Crystal & Case & Method & Remark & Bader atomic charge q(C) in the electronic ground state [e] & Atoms-in-molecules (AIM) charge on C with the core vacancy present and its charge counted [e] & ΔN_Bader of the adsorbate (core-hole state minus ground state, overestimates charge transfer) \\
\hline
surface-fluorinated monoclinic HfO₂(001) bearing 7.6 bridging fluorine atoms per square nanometer & C atom (bonded to 3 H and C) of intact adsorbed EtSH, at a coverage of 0.95/nm² & r²SCAN on r²SCAN+rVV10 geometries & one of several forms of this termination; the surface is metastable, as it has a lower form & 0.08 & -1.09 & 0.10 \\
bare amorphous Al2O3 & C atom (bonded to 3 H and O) of intact adsorbed MeOH, coverage 0.90 per nm² & r²SCAN on r²SCAN+rVV10 geometries & one small patch, and a learned potential made the glass; at best metastable, as a reacted form is lower & 0.43 & -0.63 & 0.14 \\